DFT results

formula  symmetry  method  hole mass (harmonic mean over directions) [m_e]
BaIn₂P₂  P6₃/mmc  r2SCAN meta-GGA  0.126